Computed values

When a two-dimensional crystal of HfSeO (under an in-plane biaxial strain of +1%) is calculated with rVV10 (remark: doubtful), the electron affinity (EA) is 2.7 eV.
We ran PW91 on a two-dimensional crystal of GeBi2Te4 (-0.8% in-plane uniaxial strain perpendicular to the shortest lattice vector) and found that its electron affinity (EA) is 4.0 eV.
When a two-dimensional crystal of Bi2Sb2SeTe5 is calculated with GGA-PBEsol (remark: doubtful), the electron affinity (EA) is 4.6 eV.
When a sheet of GaSe is calculated with GGA-PBEsol, the electron affinity (EA) is 3.7 eV.
When a two-dimensional crystal of SnAsSe3 (+2.4% in-plane uniaxial strain perpendicular to the shortest lattice vector) is calculated with r²SCAN, the electron affinity (EA) is 4.5 eV.
We ran GGA-PBE on a two-dimensional crystal of BiScSb2Se2Te4 (uniaxial strain of +3% parallel to the shortest primitive vector) (remark: doubtful) and found that its electron affinity (EA) is 4.7 eV.
When a sheet of CuGaBr4 (+2% biaxial strain in its plane) is calculated with HSE, the electron affinity (EA) is 4.4 eV.
When a two-dimensional crystal of VS2 (cell parameters taken from WS2) is calculated with GGA-PBE, the electron affinity (EA) is 6.0 eV.
We ran HSEsol on a sheet of Mo2S3Se (remark: doubtful) and found that its electron affinity (EA) is 3.8 eV.
When a two-dimensional crystal of ZnSnO2 is calculated with PBEsol+D3(BJ) (remark: doubtful), the electron affinity (EA) is 5.3 eV.
When a two-dimensional crystal of BiSbSe2Te is calculated with revTPSS, the electron affinity (EA) is 4.7 eV.
We ran HSE on a two-dimensional crystal of GeSe2 (cell parameters taken from GeS2) and found that its electron affinity (EA) is 3.6 eV.